Crystal, Symmetry, Case, Functional, Remark, Result
Cs4PtO4, C2/m, -, GGA-PBEsol, -, Debye temperature (elastic) 167.8 K
La3SbO3, P-1, "Si incorporated on the Sb sublattice, 1 in 4", r²SCAN, doubtful, M_tot per cell 0.333 μB; maximum local spin moment 0.117 μB
SnPd2Te3Se3, Cm, "neutral Te vacancy (5-fold site), 27-atom cell", HISS, -, mean density of states in a window of roughly ±0.4 eV centred on EF 0.314 states/eV per atom
CaAuGa, C2/m, -, GGA-PBEsol, -, Debye temperature (elastic) 221.9 K
La4Sr3O9, R3, -, MACE-MPA-0 (machine-learned potential), -, V/N 19 A^3/atom
Ga4InAs4Sb, Imm2, -, PET-OMAD-S (machine-learned potential), without LO-TO splitting, maximum zone-center phonon frequency (no LO-TO splitting) 253 cm-1
MoW2Nb(110) slab, F-43m, 6.7 Å film, MACE-MPA-0 (machine-learned potential), -, specific surface energy 2.9 J/m2
Bi4CuNi2, P21/m, "Li incorporated on the Cu sublattice, 1 in 4", optPBE-vdW, -, mean density of states in a window of roughly ±0.4 eV centred on EF 0.408 states/eV per atom
Hf4NiSn, P4/mcc, -, HSE, -, mean density of states in a window of roughly ±0.4 eV centred on EF 0.722 states/eV per atom
GeSiC, I41md, "(100) surface, 10.0 Å film", HSE, -, mean density of states in a window of roughly ±0.2 eV centred on EF 0.215 states/eV per atom
Mg2SrP2O8, P-3, -, SevenNet-0 (machine-learned potential), -, Voigt–Reuss–Hill shear modulus 27.13 GPa; VRH Young's modulus 72.43 GPa; elastic stiffness c11 115.1 GPa; elastic stiffness c12 54.55 GPa; elastic stiffness c13 52.86 GPa; elastic stiffness c33 107.0 GPa
PtRu, P4/nmm, -, PBEsol+DMFT, -, maximum long-time d-shell magnetic moment in the paramagnetic phase 0.131 μB; largest equal-time local magnetic moment of any d shell 1.593 μB; effective mass enhancement 1.134
In3Ru2Sc3, P31m, "neutral antisite Ru on the Sc sublattice, 24-atom cell, from the pure elements", r2SCAN+D3(BJ)+SOC, doubtful: it includes the strain energy of another functional's geometry, E_f 2.1 eV
RhIr5Hf6, P-1, "neutral antisite Ir on the Hf sublattice (site 1 of 3), 24-atom cell", r2SCAN+rVV10, -, mean density of states in a window of roughly ±0.4 eV centred on EF 0.480 states/eV per atom
Ge5Si(001) slab, P21, "11.8 Å film, hydrogen-capped", HSE, -, electron affinity 3.6 eV
ThAsS(100) slab, P4/nmm, 7.9 Å film, r²SCAN, -, specific surface energy 0.9 J/m2
AgPd5Al9, R3, -, r²SCAN, -, V/N 16 A^3/atom
MnBaP2S8, P-3, "As incorporated on the P sublattice, 1 in 6", HSE, -, calculated gap between the highest occupied and lowest unoccupied levels 0.534 eV; M_tot per cell 9 μB; maximum local spin moment 3.639 μB
InGa3P2Sb2, P-4m2, "neutral P-on-In antisite, 32-atom cell, from the pure elements", HSE, doubtful: it includes the strain energy of another functional's geometry, E_f 3.0 eV
GaRh2Ir4Mo, P4/mmm, -, r²SCAN, -, bulk modulus B0 308 GPa
FeCo2Si, Fm-3m, "Ge incorporated on the Co sublattice, 1 in 16", MACE-MPA-0 (machine-learned potential), -, substitution energy E_sub 2.2 eV
Zn4Se2STe, I-42m, -, r²SCAN, -, bulk modulus B0 65 GPa
stannite-type SnCdCu2Te4, -, "Zr incorporated on the Cd sublattice, 1 in 4", PET-OMat-S+D3(BJ) (machine-learned potential), -, substitution energy E_sub 0.1 eV
ZrHf3O, P1, "neutral Zr vacancy (13-fold site), 30-atom cell", r²SCAN, -, mean radial displacement of the defect's first coordination shell (positive outward) 0.052 Å; maximum change in position of a host atom 0.098 Å
GaCo2Ge(110) slab, Fm-3m, 6.1 Å film, GGA-PBEsol, -, WF 4.9 eV
SrZn, Pnma, "(001) surface, 9.3 Å film", optB88-vdW, -, mean density of states in a window of roughly ±0.2 eV centred on EF 0.899 states/eV per atom
Cd3MgAsSe2I, P1, -, HSE, -, ρ 4.880 g/cm3; mean nearest-neighbour distance 2.607 Å; lattice constant a 6.257 Å; unit cell dimension b 6.257 Å; c lattice constant 7.665 Å; mean interatomic distance between cadmium and its 3 nearest neighbouring atoms 2.643 Å
Pb3InRu2, Fmmm, -, PBEsol+DMFT, -, maximum long-time d-shell magnetic moment in the paramagnetic phase 0.179 μB; largest equal-time local magnetic moment of any d shell 1.480 μB; effective mass enhancement 1.179
MoWSe2Te2, C2/m, "isolated sheet, 2 layers", HSE06+D3, -, electron affinity 3.2 eV
Al2RhRu2Nb, P4mm, "Au incorporated on the Ru sublattice (8-fold site), 1 in 8", HSE, -, mean density of states in a window of roughly ±0.4 eV centred on EF 0.328 states/eV per atom
antiperovskite SnYb3O, Pm-3m, -, r²SCAN, doubtful, mean density of states in a window of roughly ±0.4 eV centred on EF 7.608 states/eV per atom
RhIrW2, I4/mmm, -, PET-OMat-S (machine-learned potential), -, enthalpy of formation -0.2 eV/atom